compound, method, remark, result
amorphous (Bi2O3)0.607(Nb2O5)0.179(TiO2)0.214, r²SCAN+rVV10, a learned potential made the glass; this method failed its lab check; its conductivities tend to be low, Allen–Feldman thermal conductivity κ_AF at T = 100 K 0.304 W m⁻¹ K⁻¹; Allen–Feldman thermal conductivity κ_AF at T = 150 K 0.407 W m⁻¹ K⁻¹; Allen–Feldman thermal conductivity κ_AF at T = 200 K 0.483 W m⁻¹ K⁻¹; Allen–Feldman thermal conductivity κ_AF at T = 250 K 0.537 W m⁻¹ K⁻¹; Allen–Feldman thermal conductivity κ_AF at T = 400 K 0.623 W m⁻¹ K⁻¹; Allen–Feldman thermal conductivity κ_AF at T = 500 K 0.649 W m⁻¹ K⁻¹
"amorphous Al2O3–P2O5 (80 mol% Al2O3, 20 mol% P2O5)", r²SCAN+rVV10, a learned potential made the glass, mass density ρ_m 2.854 g/cm³; elastic modulus (E) 108.836 GPa; average cation coordination 4.373; average bond length d_avg 1.746 Å; per-atom formation energy -3.029 eV atom⁻¹
amorphous (SnO2)0.561(Al2O3)0.223(Ga2O3)0.216, r²SCAN+rVV10, a learned potential made the glass, Born effective charge averaged over Al atoms 2.91 e; Born effective charge averaged over Ga atoms 3.00 e; Born effective charge averaged over O atoms -1.98 e; Born effective charge averaged over Sn atoms 4.00 e
amorphous Al0.55Si0.45O0.83N0.6, r²SCAN+rVV10, a learned potential made the glass, "minimum thermal conductivity at 300 K (Cahill-Pohl model) 1.5 W m⁻¹ K⁻¹; κ_min (Cahill-Pohl, high-T limit) 2.0 W m⁻¹ K⁻¹; compressional wave velocity 8.64 km s⁻¹; transverse acoustic velocity 4.89 km s⁻¹"
amorphous As35Sb31Se21Te13, r²SCAN+rVV10, a learned potential made the glass, Born effective charge averaged over As atoms -0.06 e; Born effective charge averaged over Sb atoms 2.56 e; Born effective charge averaged over Se atoms -2.31 e; Born effective charge averaged over Te atoms -2.03 e
amorphous P10As8Se66Te16, r²SCAN with HSE06's shift, a learned potential made the glass, refractive index n at λ = 1550 nm 3.061
"amorphous ZnO–SnO2 (64 mol% ZnO, 36 mol% SnO2)", r²SCAN with HSE06's shift, a learned potential made the glass, refractive index n at λ = 633 nm 2.105
amorphous (B2O3)0.399(MgO)0.434(SiO2)0.168, DFT-r2SCAN, a learned potential made the glass, static relative permittivity ε_r 5.635
amorphous (SiO2)0.443(HfO2)0.42(Al2O3)0.136, r²SCAN+rVV10, a learned potential made the glass, harmonic c_V at 100 K 0.161 kJ/(kg K); harmonic c_V at 150 K 0.247 kJ/(kg K); harmonic c_V at 200 K 0.318 kJ/(kg K); harmonic c_V at 250 K 0.375 kJ/(kg K); harmonic c_V at 300 K 0.421 kJ/(kg K); harmonic c_V at 400 K 0.486 kJ/(kg K)
amorphous (SiO2)0.683(La2O3)0.22(TiO2)0.098, r²SCAN+rVV10, a learned potential made the glass, harmonic c_V at 500 K 0.599 kJ/(kg K); harmonic c_V at 600 K 0.628 kJ/(kg K)
amorphous (TiO2)0.458(ZrO2)0.337(Y2O3)0.127(Lu2O3)0.078, r²SCAN with HSE06's shift, a learned potential made the glass, computed E_Tauc 4.342 eV; refractive index n at λ = 633 nm 2.211
amorphous C84H9Si7 (ρ = 2.895 g/cm³), r²SCAN+rVV10, a learned potential made the glass, elastic modulus (E) 478.763 GPa; average atomic coordination 3.613; average bond length d_avg 1.573 Å; per-atom formation energy 0.524 eV atom⁻¹; hydrostatic stress (compression positive) 12.469 GPa